Within r2SCAN+rVV10, wurtzite-type AlN with magnesium substituted on 16.7% and silicon on 16.7% of the cation sites (film orientation (0001), 0% biaxial strain, Al32Mg8Si8N48 simulation cell, one quasi-random structure) is found to have an average Bader charge of Mg of 1.70 e. wurtzite AlN:Mg,Zr (12.5 cation% Mg, 12.5 cation% Zr, substituted as whole cation columns along c) (Al36Mg6Zr6N48 supercell, zero stress) was studied in r2SCAN+rVV10, where its average Bader charge of Mg equals 1.70 e.